Co4Al2O9 (P-3c1) by r2SCAN -> shear modulus G 167 GPa, elastic modulus (E) 415 GPa
Nb4CP3 (P63/mmc), spin-orbit: if heavy by anisotropic Eliashberg theory in r2SCAN -> anisotropic Eliashberg T_c (r2SCAN, with any spin-orbit correction) 0.0 K